compound & system & functional & remark & result \\
\hline
amorphous SiO$_2$ with 4.1×10¹⁴ OH/cm² & bis(cyclopentadienyl)nickel adsorbed, 1.45 nm² of surface per supercell & rev-vdW-DF2//r2SCAN+rVV10 & not checked against measurements; one patch of a glass that a learned potential made; the slab has a lower form & energy of molecular adsorption, with negative values meaning bound -0.77 eV \\
NiSi(010) (bare, space group Pnma, shortest axis b) & tetrakis(dimethylamido)hafnium adsorbed on a full inhibitor layer of butanethiol (bound by BuSH → C4H9S* + H*; 4.4 per nm²), less one molecule per cell,, 1.13 nm² of surface per supercell & transition-state theory on r2SCAN+rVV10 & not checked against measurements; crowded by its periodic images; the reference layer relaxed to a lower form; the slab has a lower form; with estimated vibrations & base-10 logarithm of the rate constant for desorption of the intact molecule in s⁻¹ at 150 °C 12.7 \\
clean copper (111) surface & reaction Ru(EtCp)2 → C14H17Ru* + H* (by C-H scission; Ru(EtCp)2 = bis(ethylcyclopentadienyl)ruthenium) at a full inhibitor layer of p-toluidine (bound by toluidine → C7H8N* + ½ H2; 4.0 per nm²), 1.48 nm² slab cell, gas phase at 10 Pa & transition-state theory on r2SCAN+rVV10 & not checked against measurements; assumes that the H is carried off; with estimated vibrations & log10 of net reaction events per site per second at 150 °C, disregarding competing reactions -23.4; log10 of net reaction events per site per second at 250 °C, disregarding competing reactions -19.1; log10 of net reaction events per site per second at 350 °C, disregarding competing reactions -16.1 \\
clean ruthenium (0001) surface & reaction [C8H19O3P]* + Ru(tmm)(CO)3 → [C8H19O3P]Ru(tmm)(CO)2* + CO (Ru(tmm)(CO)3 = tricarbonyl(trimethylenemethane)ruthenium) at a full inhibitor layer of octylphosphonic acid (bound by OctPO3H2 → PC8H18O3* + ½ H2; 5.7 per nm²), 1.57 nm² of surface per supercell & r2SCAN+rVV10 & not checked against measurements; a structure isn't fully relaxed; an inhibitor lifts off the surface, over an unknown barrier; from a constrained structure, not a true saddle & energy of the transition state with respect to the separated reactants 3.78 eV; energy barrier with respect to the adsorbed state 4.12 eV \\
amorphous Al2O3 with 7.2 OH per nm² & reaction O-H* + MoO2Cl2 → O-MoO2Cl* + HCl at a full inhibitor layer of butylsilane (bound by SiH3(nBu) + H* → SiC4H11* + H2; 2.7 per nm²), less one molecule per cell,, 1.11 nm² cell & ωB97M-V//r2SCAN+rVV10 & not checked against measurements; one patch of a glass that a learned potential made; the slab has a lower form & final-state energy with products adsorbed, relative to reactants at infinite separation -0.57 eV \\
bare amorphous HfO2 & tricarbonyl(2,3-dimethylbutadiene)ruthenium adsorbed, 1.19 nm² cell & HSE06-D3(BJ)//r2SCAN+rVV10 & not checked against measurements; one patch of a glass that a learned potential made & energy of molecular adsorption, with negative values meaning bound -1.36 eV \\
distorted cubic TaN(100), bare & reaction C4H12NSi* → CH3* + C3H9NSi* at a full inhibitor layer of bis(dimethylamino)dimethylsilane (bound by SiMe2(NMe2)2 → SiC4H12N* + C2H6N*; 1.3 per nm²), 1.54 nm² of surface per supercell & transition-state theory on optB88-vdW//r2SCAN+rVV10 & r2SCAN+rVV10 missed its lab check on layers' densities and losses; a structure isn't fully relaxed; faster ways of decomposing weren't searched; its electronic state is in doubt; the ideal slab's distortion is peculiar to this cell; the product can fall back, so it assumes a further step that takes 1 s; the products may lie far above their lowest places; with estimated vibrations & log10 of net reaction events per site per second at 150 °C, disregarding competing reactions -5.5; log10 of net reaction events per site per second at 250 °C, disregarding competing reactions -4.4; log10 of net reaction events per site per second at 350 °C, disregarding competing reactions -3.8; log10 of net reaction events per site per second at 450 °C, disregarding competing reactions -3.4 \\
Si(100)(2×1) saturated with one OH/H pair per dimer (all OH on one side of the row) & reaction Si-H* + Ru(tmm)(CO)3 → Si-Ru(CO)3(tmm·H)* (Ru(tmm)(CO)3 = tricarbonyl(trimethylenemethane)ruthenium), 1.18 nm² of surface per supercell & rev-vdW-DF2//r2SCAN+rVV10 & not checked against measurements & final-state energy with products adsorbed, relative to reactants at infinite separation -0.65 eV \\
clean (100)-oriented TiN surface & reaction ZrCp(NMe2)3 → Zr(C5H5)(NMe2)2* + NMe2* (ZrCp(NMe2)3 = (cyclopentadienyl)tris(dimethylamido)zirconium) at a full inhibitor layer of butanethiol (bound by BuSH → C4H9S* + ½ H2; 5.6 per nm²), less one molecule per cell,, 1.78 nm² of surface per supercell & rev-vdW-DF2//r2SCAN+rVV10 & not checked against measurements; from a constrained structure, not a true saddle; the inhibitors move aside, over an unknown barrier; the reference layer relaxed to a lower form & energy of the transition state with respect to the separated reactants 5.19 eV; increase in TS energy caused by the inhibitor, relative to the uninhibited surface, each at its best site 6.32 eV \\
bare W-terminated (0001) surface of WC & reaction Hf(NMe2)4 → C8H23HfN4* + H* (by C-H scission; Hf(NMe2)4 = tetrakis(dimethylamido)hafnium) at a full inhibitor layer of aniline (bound by aniline → C6H6N* + ½ H2; 3.4 per nm²), 0.88 nm² of surface per supercell & r2SCAN+rVV10 & not checked against measurements; from a constrained structure, not a true saddle; the layer has a lower form & energy of the transition state with respect to the separated reactants 1.25 eV; increase in TS energy caused by the inhibitor, relative to the uninhibited surface, each at its best site 4.60 eV \\
hydroxylated monoclinic ZrO2(-111), with 4.5 bridging OH per nm², carrying the product of O-H* + Mo(MeCp)(CO)2(NO) → O-Mo(CO)2(NO)* + MeCpH & H2 adsorbed, 1.33 nm² cell & r2SCAN+rVV10 & not checked against measurements; the reference surface relaxed to a lower form & energy of molecular adsorption, with negative values meaning bound -0.07 eV \\
bare Co(0001) & reaction C2H3O2* + H2 → AcOH + H* at a full inhibitor layer of acetic acid (bound by AcOH → C2H3O2* + ½ H2; 6.8 per nm²), 1.47 nm² cell & RPBE//r2SCAN+rVV10 & r2SCAN+rVV10 missed its lab check on layers' densities and losses; other bonds change too & net reaction energy with reactants and products at infinite separation -1.14 eV; reaction energy for desorption of the gaseous product -1.12 eV \\
clean tungsten (110) surface & reaction [C4H10O3P]H* + MoF6 → [C4H10O3P]MoF5* + HF at a full inhibitor layer of butylphosphonic acid (bound by BuPO3H2 → PC4H10O3* + ½ H2; 5.4 per nm²), 1.48 nm² of surface per supercell & r2SCAN+rVV10 & an unconfirmed saddle; its electronic state is in doubt & H–F distance between the reacting atoms in the transition state 1.17 angstrom; Mo–O distance between the reacting atoms in the transition state 2.88 angstrom; O–H distance between the reacting atoms in the transition state 1.16 angstrom; Mo–F distance between the reacting atoms in the transition state 3.46 angstrom \\
clean platinum (111) surface & reaction [C5H4N]* + Hf(NMe2)4 → NMe2* + [C5H4N]Hf(NMe2)3* (Hf(NMe2)4 = tetrakis(dimethylamido)hafnium) at a full inhibitor layer of pyridine (bound by pyridine → C5H4N* + ½ H2; 4.2 per nm²), 1.67 nm² slab cell, gas phase at 10 Pa & transition-state theory on rev-vdW-DF2//r2SCAN+rVV10 & not checked against measurements; from a constrained structure, not a true saddle; the final products' energy is unknown; with estimated vibrations & log10 of net reaction events per site per second at 150 °C, disregarding competing reactions -43.7; log10 of net reaction events per site per second at 250 °C, disregarding competing reactions -36.8; log10 of net reaction events per site per second at 350 °C, disregarding competing reactions -32.1 \\
a-WO$_3$ (4.1 OH nm⁻²), modelling the native oxide of tungsten, bearing the surface product of O-H* + MoOCl$_4$ → O-MoOCl$_3$* + HCl & reaction MoOCl3* + H2 → MoHOCl2* + HCl, 1.46 nm² slab cell, gas phase at 10 Pa & transition-state theory on ωB97M-V//r2SCAN+rVV10 & not checked against measurements; one patch of a glass that a learned potential made; the precursor's own reaction is doubtful; the reference surface relaxed to a lower form & log10 of net reaction events per site per second at 150 °C, disregarding competing reactions -11.9; log10 of net reaction events per site per second at 250 °C, disregarding competing reactions -9.2; log10 of net reaction events per site per second at 350 °C, disregarding competing reactions -7.3; log10 of net reaction events per site per second at 450 °C, disregarding competing reactions -6.0 \\
AlN(0001), with NH2 on three in four of the top Al atoms and NH3 on the rest, carrying the product of Mo(C6H6)2 → Mo(C6H6)* + C6H6 & H2 adsorbed, 1.00 nm² cell & HSE06-D3(BJ)//r2SCAN+rVV10 & not checked against measurements; its electronic state is in doubt; the polar slab has an unscreened field; the precursor's own reaction is doubtful & energy of molecular adsorption, with negative values meaning bound -0.07 eV \\